First-principles data

At the r2SCAN+rVV10 level, a TiGa3(001)/Mg2NF(001) stack shows a d_min (film–substrate) of 1.97 Å and an interface dipole of 1.67 eV.
According to r2SCAN+rVV10, a Ta2Ni(211)/KCl(100) stack has a d_min (film–substrate) of 2.66 Å and an interface dipole of 2.44 eV.
At the r2SCAN+rVV10 level, P-6m2 MoC(10-10) on P4/nmm SnO(001), fit 2 shows a d_min (film–substrate) of 2.08 Å and an interface dipole of 1.63 eV.
According to r2SCAN+rVV10, an Ag(110)/MnTe(0001) stack has a d_min (film–substrate) of 2.85 Å and an interface dipole of -1.09 eV.
According to r2SCAN+rVV10, a Hf3AlN(001)/CuGaTe2(103) stack has a d_min (film–substrate) of 2.11 Å and an interface dipole of -0.733 eV.
At the r2SCAN+rVV10 level, a Cu(110)/MgV2O6(10-1) stack, lattice match 4 shows a d_min (film–substrate) of 1.90 Å and an interface dipole of -0.594 eV.
At the r2SCAN+rVV10 level, Fm-3m Pt(100) on P42/m La2Pd2O5(100), fit 2 shows a d_min (film–substrate) of 2.02 Å and an interface dipole of 1.94 eV.
According to r2SCAN+rVV10, Fm-3m Al(100) on Pnma AlO2H(100) has a d_min (film–substrate) of 2.88 Å and an interface dipole of 0.466 eV.